First-principles data

With LAK on r2SCAN geometries, we obtain for an In atom (bonded to 6 O; 2.63 Å from the defect) at interstitial H (charge +1; as a hydroxyl; nearest metals Ga at 2.4 Å, In at 2.6 Å, In at 2.8 Å, Zn at 2.9 Å and Ga at 3.1 Å) in amorphous InGaZnO4 (cooled at 270 K/ps) (remark: such values missed their lab check, which had only other elements; a learned potential made the glass) a quadrupole coupling C_Q of ¹¹⁵In of 232 MHz.